- TiVO$_4$ [#119], Imm2 before geometry optimization: GGA-PBEsol atomic volume 10.9 Å3/atom